Calculated properties

At the SevenNet-l3i5 (machine-learned potential) level, Na₂CuAs (Cmcm, no. 63) (+1% [001] uniaxial strain) shows a minimum optical phonon frequency ω_min at the Γ point (imaginary modes negative) of 85.36 cm⁻¹.
According to optB86b-vdW, PtS (P42/mmc) (-0.8% biaxial strain in the (110) plane) has a minimum optical phonon frequency ω_min at the Γ point (imaginary modes negative) of 103.4 cm⁻¹.